## cubic CaO (quicklime) in Fm-3m, under (110)[1-10] shear, all other stress components relaxed
DFT (r2SCAN) results
remark: past the first instability in r2SCAN
lowest phonon frequency at 14% shear strain (small-supercell wavevectors, translational modes excluded, negative if imaginary): -2.80 THz
lowest phonon frequency at 21% shear strain (small-supercell wavevectors, translational modes excluded, negative if imaginary): -5.12 THz

## reaction Al(CH3)* → Al* + CH3* on Al/Rh-terminated RhAl(110) precovered with 4.0 Cl per nm², slab cell with a surface area of 1.01 nm²
RPBE//rev-vdW-DF2 results
remark: this method puts whole depositions too far uphill; the layer rearranges into a higher form than its reference, and a lower one may exist; an adsorbed state may be short-lived
reaction energy with each species adsorbed separately: 1.74 eV

## diffusion of Al within the plane of the Σ3 (112)/[1-10] symmetric tilt GB of FCC Cu
RPBE results
remark: the same calculation in r2SCAN missed its lab check
energy barrier for migration along [1-10] of the pair formed by Al on a Cu site and a Cu vacancy: 0.36 eV
energy barrier for migration along [11-1] of the pair formed by Al on a Cu site and a Cu vacancy: 0.59 eV
Em of the Al interstitial/interstitialcy along [1-10]: 0.46 eV
Em of the Al interstitial/interstitialcy along [11-1]: 0.48 eV

## a-GaZnO (Ga:Zn = 5:1), O atom (bonded to 3 Ga; 3.67 Å from the defect) at an O vacancy (charge 0; the missing O was bonded to 3 Ga; nearest metals Ga at 1.5 Å, Ga at 1.6 Å, Ga at 2.8 Å, Ga at 3.1 Å and Ga at 3.7 Å)
DFT (r2SCAN) results
remark: not checked against measurements; a learned potential made the glass; with the core hole its sign may differ
initial-state ΔBE(O 1s) vs. the O mean in the defect-free film: -0.21 eV
initial-state chemical shift of the O 1s XPS binding energy from the same atom's defect-free value: -0.09 eV

## cubic C (carbon) in Fd-3m, nearest-neighbor Si(C)–V(C) pair, charge -1, spin 1/2, about C2h symmetry, nucleus: C with 4 C at 1.54 to 1.56 Å, 1.54 Å from the atom with the most spin, mean of 4 alike
hybrid DFT (HSE06) results
¹³C hyperfine A-tensor eigenvalue closest to zero: -5.00 MHz
intermediate-magnitude principal value of the ¹³C hyperfine tensor: -6.46 MHz
largest-magnitude principal value of the ¹³C hyperfine tensor: -6.88 MHz
core contribution to A_iso(¹³C): 0.36 MHz

## a-InGaO (In:Ga = 2:1), O atom (bonded to 2 In and 1 Ga; 2.45 Å from the defect) at interstitial H (charge -1; as H on metal; nearest metals In at 1.9 Å, In at 2.3 Å, Ga at 3.0 Å, Ga at 3.1 Å and In at 3.2 Å)
HSE06 on r2SCAN geometries results
remark: such values missed their lab check; a learned potential made the glass; usually not the lowest form at this charge
¹⁷O QCC (C_Q): 5.79 MHz

## amorphous InGaZnO4 slab bearing 6.9 OH per square nanometer of surface, gain peak (mostly the Si-H stretch of SiH2 bonded to two O; the higher in wavenumber of 2 such) in the infrared difference spectrum (after less before, reacting groups only, field normal to the surface, 20 cm-1 line width) of the step O-H* + O-SiH3* → (O)2SiH2* + H2 (earlier: SiH3(NiPr2) binds at O-H and loses NiPr2 as HNiPr2), 1.2 nm² per periodic cell
r2SCAN+rVV10 results
remark: not checked against measurements; one small patch, and a learned potential made the glass; the product may have lower forms
increase in infrared intensity per cell (equivalent single line of the same height): 100 km/mol

## Ru(PF3)3* → Ru(PF3)2* + PF3* on Al/Ru-terminated RuAl(110)
harmonic transition-state theory on optB88-vdW//rev-vdW-DF2 results
remark: the same calculation in rev-vdW-DF2 missed its lab check on barriers
log10 k_fwd (s⁻¹) at 200 °C: 11.3
log10 k_fwd (s⁻¹) at 300 °C: 11.6
log10 k_fwd (s⁻¹) at 400 °C: 11.8